Task: estimate the r2SCAN+U result for Cd2CoNpO6 (P21/c).
Answer: site moments (Co) 2.57 μB and site moments (Np) 1.13 μB

Task: estimate the r2SCAN meta-GGA result for V4GaAl4 (I4/mmm, No. 139).
Answer: unscreened plasma energy of free electrons 2.91 eV, least unscreened plasma energy over polarisations 2.52 eV, lowest plasmon 17.36 eV, sunlight absorbed by an opaque piece 47 %, daylight through a 10 nm film 16 % and width of hyperbolic range 0.00 eV

Q: What does r2SCAN meta-GGA give for HfIrPtZn (I-4m2, No. 119)?
A: The interband ε2 (3 eV) is 17 and the interband ε2 (5 eV) is 12.

Q: What does r2SCAN+rVV10 give for TlYSnBr6 (P-31c, No. 163)?
A: The nearest neighbours (Y–Br) is 2.80 Å, the nearest neighbours (Sn–Br) is 2.96 Å and the nearest neighbours (Tl–Br) is 3.27 Å.

Q: What does r2SCAN+rVV10 give for GdPuBr6 (C2, No. 5)?
A: The mean Bader charge (Gd) is 2.00 e, the mean Bader charge (Pu) is 1.92 e and the mean Bader charge (Br) is -0.65 e.

Task: estimate the r2SCAN meta-GGA result for Sr5Ag2Sn (I4/mcm, No. 140).
Answer: permittivity at 633 nm (ε1) -5.0 and permittivity at 633 nm (ε2) 12

Task: estimate the r2SCAN+rVV10 result for NaYUS4 (Imma, No. 74).
Answer: distance to the next valence band of its spin 0.09 eV

Task: estimate the r2SCAN meta-GGA result for Y6AuIn5 (Cmmm, No. 65) (remark: metallic, and in good metals electrons carry most of the heat).
Answer: bulk over shear modulus 3.18, longitudinal sound speed 3.68 km/s, transverse sound speed 1.73 km/s, mean sound speed 1.95 km/s, Debye temperature 196 K and minimum lattice thermal conductivity 0.45 W/(m K)

Task: estimate the r2SCAN+U+rVV10 result for Cr3(PO4)4 (Cccm, No. 66).
Answer: electrons per atom (filled shells, Cr 3d) 4.0, band centre from the Fermi level (filled shells, Cr 3d) -3.15 eV, electrons per atom (filled shells, P 3p) 1.0, band centre from the Fermi level (filled shells, P 3p) -5.65 eV, electrons per atom (filled shells, O 2p) 4.9 and band centre from the Fermi level (filled shells, O 2p) -3.63 eV

Q: What does r2SCAN meta-GGA give for SrGa3Al (I4mm, No. 107)?
A: The states at the Fermi level is 0.20 per eV per atom.

Task: estimate the r2SCAN+rVV10 result for C3H4BN2Cl3 (P-1).
Answer: formation energy -0.51 eV/atom

Measurements on TiO2 (C2/m) find a band gap of 3.0 eV (TiO2 (B), n-type).
Q: What does GW (G₀W₀@r2SCAN) give for titanium dioxide(B)?
A: The computed band gap is 4.55 eV.